Calculated properties

With AMSET (r²SCAN's bands fitted to HSE06's, with spin-orbit coupling), we obtain for orthorhombic InMg2AgS4 (space group Pmn21) (temperature: 300, bands: hse06, carriers: holes, doping: 19) a Seebeck coefficient with 10¹⁹ holes per cm³ at 300 K by AMSET of 378 μV/K, a peak power factor with holes at 300 K by AMSET of 12.0 μW/(cm K²) and a peak figure of merit with holes at 300 K for an assumed lattice of 0.23.